Th3Rh3Al2Ga in Amm2 / DFT (PBEsol) / density of electronic states g(E) within roughly 0.4 eV on either side of the Fermi level 0.646 states/eV per atom / formation energy referenced to the P-62m phases of ThRhAl and ThRhGa -3.374 meV/atom
tantalum nitride in P-3m1, neutral oxygen interstitial defect, periodic cell with 36 atoms / DFT (PBEsol) / density of electronic states g(E) within roughly 0.4 eV on either side of the Fermi level 0.285 states/eV per atom